First-principles data

According to r²SCAN, an O atom (bonded to 2 In and 1 Ga; 2.82 Å from the defect) at an O vacancy (charge 0; the missing O was bonded to 3 In and 1 Zn; nearest metals In at 1.5 Å, In at 2.0 Å, In at 2.4 Å, Zn at 2.5 Å and Zn at 3.1 Å) in non-crystalline InGaZnO4 (remark: such values missed their lab check; a learned potential made the glass) has an electric quadrupole coupling constant C_Q of the O-17 nucleus of 3.48 MHz and an EFG tensor asymmetry of 0.28.

According to rev-vdW-DF2//r2SCAN+rVV10, the etch step (*O)Si(OH)3 + H2O(g) + H2O(g) → *OH + H2O(g) + Si(OH)4(g) (H2O breaking the last Si-O back bond, with a second H2O as the proton's relay; once the site has reacted with 2 H2O) on hydroxylated α-cristobalite SiO2(101) with 4.9 single silanols per nm² (1.63 nm² cell) (remark: r2SCAN+rVV10 missed its lab check on barriers; a higher saddle may lie on the way; the saddle covers only a later part of the step; the saddle covers only part of the step) has a backward barrier from the adsorbed product state of 2.05 eV.